Q: What does r2SCAN meta-GGA give for the (010) surface of GeSi2H [P-1]?
A: The specific surface energy is 0.9 J/m².

Task: estimate the r2SCAN meta-GGA result for the Ti2MoCo4Al (100) surface [#123].
Answer: specific surface energy 2.5 J/m²

Q: What does r2SCAN+rVV10 give for the Na3LiCd2Bi2O (011) surface [#71] (remark: perhaps lowered by a distortion)?
A: The specific surface energy is 0.4 J/m².

Task: estimate the r2SCAN meta-GGA result for the NaNi4O8 (001) surface [#63].
Answer: specific surface energy 0.3 J/m²